{"compound": "gamma-iron", "method": "BLYP", "remark": "not the ground state; doubtful: the cell isn't fully relaxed", "density of states within about 0.2 eV of the Fermi level [states/eV per atom]": 1.394, "mean Fermi velocity [10⁵ m/s]": 2.707, "spin polarisation near the Fermi level [%]": -39.97, "largest spin moment on one atom [μB]": 2.496, "expt.": "ordered moment 0.7 μB (γ, for Fe, neutron diffraction)"}